DFT results

[r2SCAN+rVV10] a free-standing (011) film of 8 cation layers cut from polar orthorhombic (Pca21) Hf0.5Zr0.5O2, polar axis c, Hf and Zr in alternate planes, with 3 H2O taken up on each face and 1 × (H⁺ taken off on the positive face and H⁺ added on the negative face) per 37 Å² cell (remark: not checked against measurements): effective CN in cation plane 7, counted from the surface toward which the polarization points = 6.8, effective CN in cation plane 8, counted from the surface toward which the polarization points = 6.4